{"formula": "T2-MgAl2C2", "sg": "P-3m1, no. 164", "case": "biaxially strained by -2.4% in the (11-20) plane, cell otherwise fixed", "xc": "WC", "computed smallest direct gap [eV]": 2.845}
{"formula": "PbTiO2Te", "sg": "I4mm", "case": "at 10 GPa", "xc": "DFT (PBEsol)", "lattice constant a [Å]": 3.563, "lattice constant c [Å]": 12.35, "density [g/cm³]": 8.787, "mean distance to the nearest neighbour [Å]": 2.258, "shortest distance from Ti to its first shell of neighbours [Å]": 1.956, "longest distance from Ti to its first shell of neighbours [Å]": 1.956}